DFT results

When ordered Ba<sub>0.5</sub>Sr<sub>0.5</sub>RuO<sub>3</sub> in P4/mmm (-1% (100) biaxial strain) is calculated with PBEsol (remark: doubtful), the magnetic moment per atom is 0.3 μ_B/atom. We ran MACE-MPA-0 (machine-learned potential) on Na3Cu2 in P4/mmm (at 2 GPa) and found that its cell volume per atom is 21 Å³ per atom.